DFT results

When a free-standing (011) slab of polar orthorhombic (Pca21) Hf$_{0.5}$Zr$_{0.5}$O$_2$ with 8 cation layers (spontaneous polarization along c, Hf and Zr on alternating atomic planes, substitutional NH on O sites at 3 per 37 Å² of each surface) is calculated with r2SCAN+rVV10 (remark: not checked against measurements; it may have no barrier to the lower form; sensitive to the arrangement of H; only metastable), the vacuum level at the polarization's positive face minus that at its negative face is -0.63 eV.